Sr₃YbRhO₆ (R3̄c, rhombohedral) | HSE | calculated minimum direct band gap 3.64 eV
CsTlHgBr6 (P312) | HSE | calculated minimum direct band gap 2.56 eV | calculated band gap including spin-orbit coupling 2.43 eV | calculated smallest same-k valence-to-conduction gap with SOC 2.45 eV
K₃ScCr₂Se₆ (C2/m, monoclinic) | HSE | calculated minimum direct band gap 2.06 eV
MgSn₂Se₄ (C2/m, monoclinic) | r2SCAN+rVV10 | calculated minimum direct band gap 0.77 eV | calculated band gap including spin-orbit coupling 0.48 eV
Gd3InS6 (Pnnm) | HSE | calculated minimum direct band gap 1.83 eV
PuIBr (C2/m, monoclinic) | HSE | calculated minimum direct band gap 0.14 eV
Rb₂Ce₂MnSe₆ (C2/m, monoclinic) | HSE | calculated minimum direct band gap 1.43 eV
TlAc₂CoO₆ (P4mm, tetragonal) | HSE | calculated minimum direct band gap 2.55 eV | calculated band gap including spin-orbit coupling 2.51 eV